{"formula": "K2Mo2O5(SeO3)2", "sg": "Pnma", "xc": "r2SCAN", "electron effective mass along the b axis [m_e]": 3.1, "electron effective mass along c [m_e]": 7.9, "electron effective mass along the a axis [m_e]": 14}
{"formula": "orthorhombic Ni3Fe3Si2", "sg": "Pmmm", "xc": "r2SCAN", "V_zz(Si) [×10²¹ V/m²]": 0.83, "η_Q(Si)": 0.64}
{"formula": "triclinic C15H13ClO4", "sg": "P-1", "xc": "r2SCAN", "non-SOC r2SCAN band gap [eV]": 2.72}
{"formula": "tetragonal Zn3AgRh2", "sg": "P4/mmm", "xc": "r2SCAN", "Rh 4d electron count per atom (filled states)": 8.8, "occupied Rh 4d band center relative to the Fermi level [eV]": -2.16, "Ag 4d electron count per atom (filled states)": 9.9, "occupied Ag 4d band center relative to the Fermi level [eV]": -5.44, "Zn 3d electron count per atom (filled states)": 10, "occupied Zn 3d band center relative to the Fermi level [eV]": -7.19}
{"formula": "LiGeN", "sg": "P63mc", "xc": "r²SCAN+rVV10", "electron effective mass in the ab plane [m_e]": 0.46, "electron effective mass along c [m_e]": 0.73}
{"formula": "rhombohedral SnAu2Mg4", "sg": "R-3m", "xc": "r2SCAN", "density of states at the Fermi level [per eV per atom]": 0.32}
{"formula": "orthorhombic Sn2AlGaBa3", "sg": "Imm2", "xc": "r2SCAN", "first-neighbor distance r(Ga–Al) [Å]": 2.48, "first-neighbor distance r(Al–Sn) [Å]": 2.76, "first-neighbor distance r(Ga–Sn) [Å]": 2.77, "first-neighbor distance r(Ba–Ga) [Å]": 3.60, "first-neighbor distance r(Ba–Sn) [Å]": 3.61}
{"formula": "orthorhombic VIrNiS4", "sg": "Imma", "xc": "r2SCAN", "magnitude of the spin contribution to the nickel magnetic moment in the presence of SOC [μ_B]": 0.97, "magnitude of the spin contribution to the vanadium magnetic moment in the presence of SOC [μ_B]": 1.57, "net spin moment with SOC [μB per formula unit]": 0.36}